DFT results

compound; system; functional; remark; quadrupole coupling C_Q of ⁶⁷Zn [MHz]
amorphous InGaZnO4 (cooled at 270 K/ps); "Zn atom (bonded to 4 O; 2.49 Å from the defect) at interstitial H (charge +1; as a hydroxyl; nearest metals Ga at 2.5 Å, Zn at 2.5 Å, Ga at 2.7 Å, Ga at 3.4 Å and In at 3.4 Å)"; HSE06 on r2SCAN geometries; "such values missed their lab check; a learned potential made the glass"; -21.9